Computed values

When SrRh2Sn2 (space group P4/nmm) is calculated with PBEsol + SOC, the plasma energy is 3.6 eV, the root mean square Fermi speed is 0.47 ×10⁶ m/s, the states of both spins at Fermi level is 0.48 per eV per atom, the electron phonon coupling lambda is 0.40, the transport electron phonon coupling is 0.40 and the phonon energy below which half of the transport coupling lies is 8.6 meV.
When Ca3Cu4Zn4 (space group I-43m) is calculated with DFT-r2SCAN, the plasma energy is 3.5 eV, the root mean square Fermi speed is 0.53 ×10⁶ m/s, the coupling weighted logarithmic mean phonon energy is 12 meV, the coupling weighted root mean square phonon energy is 15 meV, the lambda times mean square phonon energy is 56 meV² and the phonon energy below which half of lambda lies is 13 meV.
We ran DFT-r2SCAN on Ti3SiO (space group Cmcm) and found that its plasma energy (a) is 3.2 eV, its plasma energy (b) is 2.2 eV and its plasma energy (c) is 3.6 eV.
We ran DFT-r2SCAN on Y2PdPt3Al2 (space group P3m1) and found that its plasma energy is 4.6 eV, its root mean square Fermi speed is 0.56 ×10⁶ m/s, its coupling weighted logarithmic mean phonon energy is 13 meV, its coupling weighted root mean square phonon energy is 18 meV, its lambda times mean square phonon energy is 110 meV² and its phonon energy below which half of lambda lies is 14 meV.
When TiIrPtZn (space group I-4m2) is calculated with PBEsol + SOC, the plasma energy (a) is 2.9 eV and the plasma energy (c) is 7.7 eV.
We ran DFT-r2SCAN on Ba3Mg3In8 (space group Immm) and found that its plasma energy is 3.1 eV, its root mean square Fermi speed is 0.59 ×10⁶ m/s, its states of both spins at Fermi level is 0.31 per eV per atom, its electron phonon coupling lambda is 0.33, its transport electron phonon coupling is 0.32 and its phonon energy below which half of the transport coupling lies is 9.9 meV.
When TiAl3-type HfGa3 is calculated with DFT-r2SCAN, the plasma energy (a) is 5.7 eV and the plasma energy (c) is 5.2 eV.
When ScPdSi (space group Pnma) is calculated with DFT-r2SCAN, the plasma energy is 3.2 eV, the root mean square Fermi speed is 0.36 ×10⁶ m/s, the coupling weighted logarithmic mean phonon energy is 14 meV, the coupling weighted root mean square phonon energy is 19 meV, the lambda times mean square phonon energy is 220 meV² and the phonon energy below which half of lambda lies is 14 meV.
We ran DFT-r2SCAN on NbS (space group P-6m2) and found that its plasma energy (a) is 5.5 eV and its plasma energy (c) is 7.1 eV.
We ran DFT-r2SCAN on Ti4CO (space group I41md) and found that its plasma energy is 2.7 eV, its root mean square Fermi speed is 0.31 ×10⁶ m/s, its coupling weighted logarithmic mean phonon energy is 32 meV, its coupling weighted root mean square phonon energy is 40 meV, its lambda times mean square phonon energy is 430 meV² and its phonon energy below which half of lambda lies is 30 meV.
We ran DFT-r2SCAN on ScZr3Sn2C2 (space group P3m1) and found that its plasma energy is 4.2 eV, its root mean square Fermi speed is 0.58 ×10⁶ m/s, its states of both spins at Fermi level is 0.36 per eV per atom, its electron phonon coupling lambda is 0.35, its transport electron phonon coupling is 0.38 and its phonon energy below which half of the transport coupling lies is 19 meV.
When BaIrCuAl5 (space group Imm2) is calculated with PBEsol + SOC, the plasma energy (a) is 5.2 eV, the plasma energy (b) is 3.4 eV and the plasma energy (c) is 3.9 eV.
When Ca2Pd3Ge (space group R-3m) is calculated with DFT-r2SCAN, the plasma energy is 4.2 eV, the root mean square Fermi speed is 0.68 ×10⁶ m/s, the states of both spins at Fermi level is 0.27 per eV per atom, the electron phonon coupling lambda is 0.20, the transport electron phonon coupling is 0.21 and the phonon energy below which half of the transport coupling lies is 14 meV.
We ran DFT-r2SCAN on epsilon-Ni3N and found that its plasma energy (a) is 2.6 eV and its plasma energy (c) is 3.8 eV.
We ran DFT-r2SCAN on CaPd4Si2 (space group P42/mnm) and found that its plasma energy is 4.6 eV, its root mean square Fermi speed is 0.50 ×10⁶ m/s, its states of both spins at Fermi level is 0.52 per eV per atom, its electron phonon coupling lambda is 0.39, its transport electron phonon coupling is 0.42 and its phonon energy below which half of the transport coupling lies is 16 meV.
We ran DFT-r2SCAN on CrB-type SrGe and found that its plasma energy (a) is 2.5 eV, its plasma energy (b) is 1.5 eV and its plasma energy (c) is 3.4 eV.
When CoGa4Al (space group I4/mcm) is calculated with DFT-r2SCAN, the plasma energy is 2.9 eV, the root mean square Fermi speed is 0.37 ×10⁶ m/s, the coupling weighted logarithmic mean phonon energy is 14 meV, the coupling weighted root mean square phonon energy is 17 meV, the lambda times mean square phonon energy is 200 meV² and the phonon energy below which half of lambda lies is 14 meV.
We ran DFT-r2SCAN on ThCr2Si2-type BaRu2As2 and found that its plasma energy is 3.0 eV, its root mean square Fermi speed is 0.47 ×10⁶ m/s, its states of both spins at Fermi level is 0.34 per eV per atom, its electron phonon coupling lambda is 0.22, its transport electron phonon coupling is 0.23 and its phonon energy below which half of the transport coupling lies is 11 meV.
We ran DFT-r2SCAN on Zr6ON2 (space group Pnnm) and found that its plasma energy is 2.3 eV, its root mean square Fermi speed is 0.22 ×10⁶ m/s, its states of both spins at Fermi level is 0.67 per eV per atom, its electron phonon coupling lambda is 0.62, its transport electron phonon coupling is 0.64 and its phonon energy below which half of the transport coupling lies is 21 meV.
When HfZr3C4 (space group Pm-3m) is calculated with PBEsol + SOC, the plasma energy is 3.1 eV, the root mean square Fermi speed is 0.60 ×10⁶ m/s, the states of both spins at Fermi level is 0.13 per eV per atom, the electron phonon coupling lambda is 0.16, the transport electron phonon coupling is 0.19 and the phonon energy below which half of the transport coupling lies is 58 meV.
When Ti2CdC MAX phase is calculated with DFT-r2SCAN, the plasma energy is 4.2 eV, the root mean square Fermi speed is 0.48 ×10⁶ m/s, the coupling weighted logarithmic mean phonon energy is 24 meV, the coupling weighted root mean square phonon energy is 37 meV, the lambda times mean square phonon energy is 320 meV² and the phonon energy below which half of lambda lies is 28 meV.
We ran PBEsol + SOC on Pt5InSi (space group P4/mmm) and found that its plasma energy is 3.8 eV, its root mean square Fermi speed is 0.42 ×10⁶ m/s, its states of both spins at Fermi level is 0.51 per eV per atom, its electron phonon coupling lambda is 0.30, its transport electron phonon coupling is 0.31 and its phonon energy below which half of the transport coupling lies is 11 meV.
We ran DFT-r2SCAN on HfAu3 (space group Pmmn) and found that its plasma energy (a) is 4.6 eV, its plasma energy (b) is 5.8 eV and its plasma energy (c) is 3.7 eV.
When Hf2TlC (space group P63/mmc) is calculated with DFT-r2SCAN, the plasma energy is 4.2 eV, the root mean square Fermi speed is 0.74 ×10⁶ m/s, the coupling weighted logarithmic mean phonon energy is 18 meV, the coupling weighted root mean square phonon energy is 32 meV, the lambda times mean square phonon energy is 170 meV² and the phonon energy below which half of lambda lies is 16 meV.
When NbPd2 (space group Immm) is calculated with DFT-r2SCAN, the plasma energy is 6.0 eV, the root mean square Fermi speed is 0.61 ×10⁶ m/s, the states of both spins at Fermi level is 0.58 per eV per atom, the electron phonon coupling lambda is 0.40, the transport electron phonon coupling is 0.43 and the phonon energy below which half of the transport coupling lies is 18 meV.
When ZrAl3-type Pd3In (space group I4/mmm) is calculated with DFT-r2SCAN, the plasma energy is 3.2 eV, the root mean square Fermi speed is 0.64 ×10⁶ m/s, the states of both spins at Fermi level is 0.16 per eV per atom, the electron phonon coupling lambda is 0.08, the transport electron phonon coupling is 0.08 and the phonon energy below which half of the transport coupling lies is 13 meV.
When tetragonal YC2 (space group I4/mmm) is calculated with DFT-r2SCAN, the plasma energy (a) is 6.4 eV and the plasma energy (c) is 8.0 eV.
We ran DFT-r2SCAN on Zr3S (space group Cmcm) and found that its plasma energy is 2.6 eV, its root mean square Fermi speed is 0.32 ×10⁶ m/s, its states of both spins at Fermi level is 0.49 per eV per atom, its electron phonon coupling lambda is 0.41, its transport electron phonon coupling is 0.41 and its phonon energy below which half of the transport coupling lies is 18 meV.
When In3S4 (space group Fd-3m) is calculated with DFT-r2SCAN, the plasma energy is 3.5 eV, the root mean square Fermi speed is 0.60 ×10⁶ m/s, the coupling weighted logarithmic mean phonon energy is 9.9 meV, the coupling weighted root mean square phonon energy is 16 meV, the lambda times mean square phonon energy is 370 meV² and the phonon energy below which half of lambda lies is 8.0 meV.
We ran DFT-r2SCAN on Sc4Sn2CN (space group P-3m1) and found that its plasma energy is 4.3 eV, its root mean square Fermi speed is 0.51 ×10⁶ m/s, its states of both spins at Fermi level is 0.46 per eV per atom, its electron phonon coupling lambda is 0.31, its transport electron phonon coupling is 0.46 and its phonon energy below which half of the transport coupling lies is 12 meV.
When MoCo2B4 (space group Immm) is calculated with DFT-r2SCAN, the plasma energy is 4.0 eV, the root mean square Fermi speed is 0.44 ×10⁶ m/s, the coupling weighted logarithmic mean phonon energy is 35 meV, the coupling weighted root mean square phonon energy is 48 meV, the lambda times mean square phonon energy is 410 meV² and the phonon energy below which half of lambda lies is 29 meV.
We ran DFT-r2SCAN on CaIr2Si2 (space group I4/mmm) and found that its plasma energy is 4.6 eV, its root mean square Fermi speed is 0.73 ×10⁶ m/s, its coupling weighted logarithmic mean phonon energy is 23 meV, its coupling weighted root mean square phonon energy is 31 meV, its lambda times mean square phonon energy is 200 meV² and its phonon energy below which half of lambda lies is 20 meV.